Simulation summary

With r²SCAN+rVV10, we obtain for the clean GaN(10-10) surface with an adsorbed Fe_3 cluster (lowest flat-lying form) a r<sub>min</sub>(Fe-Fe) within the cluster of 2.23 angstrom, a shortest interatomic distance to N in the surface of 1.88 angstrom, a Bader charge transfer from the cluster to the support (positive when the cluster loses electrons) of 0.73 e, a Hirshfeld-partitioned net spin moment on the supported cluster of 10.0 Bohr magnetons and an adhesion energy relative to the free cluster frozen in its supported geometry (positive = bound) of 5.67 eV.
Calculations on a 2-atom Fe cluster on monolayer 1T-PtSe2 (lowest heaped or upright form) with r²SCAN+rVV10 yield a r<sub>min</sub>(Fe-Fe) within the cluster of 2.23 angstrom, a shortest interatomic distance to Se in the surface of 2.37 angstrom, a Bader charge transfer from the cluster to the support (positive when the cluster loses electrons) of 0.82 e, a Hirshfeld-partitioned net spin moment on the supported cluster of 6.7 Bohr magnetons and an adhesion energy relative to the free cluster frozen in its supported geometry (positive = bound) of 2.46 eV.
With r²SCAN+rVV10, we obtain for the clean ZrN(100) surface with an adsorbed Fe_4 cluster (lowest heaped or upright form) a r<sub>min</sub>(Fe-Fe) within the cluster of 2.27 angstrom, a shortest interatomic distance to N in the surface of 1.87 angstrom, a Bader charge transfer from the cluster to the support (positive when the cluster loses electrons) of -0.65 e, a Hirshfeld-partitioned net spin moment on the supported cluster of 10.8 Bohr magnetons and an adhesion energy relative to the free cluster frozen in its supported geometry (positive = bound) of 5.92 eV.